Calculated properties

According to r2SCAN, tetragonal PtPd2Nb (I4/mmm, tetragonal) has a mean ε2 over 800–2500 nm (interband only, no Drude term) of 20.
At the r2SCAN shifted to the HSE06 gap level, monoclinic BiGa2O6As (C2/c, monoclinic) shows a n∞ of 2.02, a high-frequency dielectric constant of 4.09, a refractive index at 589 nm of 2.08, a birefringence Δn at long wavelengths of 0.124, a Δn(589 nm) of 0.138 and a V-number of 26.
At the r2SCAN level, SrAgZnF6 (C2/c) shows a Néel temperature TN of 1.1 K, a mean-field critical temperature of 1.7 K, a Weiss temperature of 1.4 K, a bandwidth of spin-wave excitations of 1.4 meV, a highest magnon speed of 0.17 km s⁻¹ and a lowest magnon velocity of 0.05 km s⁻¹.
At the r2SCAN level, Hf6ZnAs2 (P-62m) shows an absolute value of eQV_zz/h at the arsenic nucleus of 5.77 MHz and a highest nuclear quadrupole resonance frequency of arsenic of 2.89 MHz.